According to transition-state theory on HSE06-D3(BJ)//r2SCAN+rVV10, the reaction Mo(cht)(CO)3 → Mo(cht)(CO)2* + CO (Mo(cht)(CO)3 = tricarbonyl(cycloheptatriene)molybdenum) at a full inhibitor layer of (dimethylamino)trimethylsilane (bound by SiMe3(NMe2) + H* → SiC3H9* + C2H7N; 2.8 per nm²), less one molecule per cell, on a-SiO₂ (4.1 OH/nm²) (1.45 nm² cell, gas at 10 Pa) (remark: not checked against measurements; one patch of a glass that a learned potential made; the slab has a lower form; with estimated vibrations) has a log10(k_des/s⁻¹) of the gaseous product at 250 °C of 13.0.
At the transition-state theory on r2SCAN+rVV10 level, the reaction C4H12NSi* + H2 → C4H13NSi + H* at a full inhibitor layer of bis(dimethylamino)dimethylsilane (bound by SiMe2(NMe2)2 + H* → SiC4H12N* + C2H7N; 2.0 per nm²) on β-Si3N4(0001) with 6.0 OH and 6.0 NH per nm² (1.50 nm² cell, gas at 10 Pa) (remark: this method missed its lab check on layers' densities and losses; the slab has a lower form) shows a log10(k_des/s⁻¹) of the gaseous product at 250 °C of 12.6 and a decadic logarithm of the reaction probability per incident molecule at 250 °C of -27.2.